Calculated properties

Q: What does MACE-MPA-0 (machine-learned potential) give for Ca2TiSnO6 (P4/mmm) (remark: without LO-TO splitting)?
A: The highest Γ-point phonon frequency is 792 cm⁻¹.

Task: estimate the GGA-PBE result for Al2PAs (R-3m) ((0001) in-plane biaxial strain of +2%).
Answer: electronic DOS in a window of about ±0.2 eV centered on the Fermi energy 0.385 states/eV per atom, mean Fermi velocity ⟨vF⟩ 6.635 10⁵ m/s, strain-induced change in total energy 6.264 meV/atom and average in-plane stress (σxx + σyy)/2 (tensile > 0) 2.704 GPa

Q: What does GGA-PBEsol give for perovskite-type LaRh3B?
A: The electronic DOS in a window of about ±0.2 eV centered on the Fermi energy is 0.716 states/eV per atom.

Task: estimate the SCAN result for galena (PbS) (Fm-3m).
Answer: isotropic aggregate VP 3.687 km s⁻¹, polycrystalline shear wave velocity 2.085 km s⁻¹ and θD from elastic constants 232.0 K
Experimentally, PbS (Fm-3m) has a longitudinal speed of sound of 4080 m/s (cubic, 298 K), a transverse speed of sound of 1.9 km/s (300 K, ultrasonic pulse-echo) and a Debye temperature of 229 K (from elastic constants).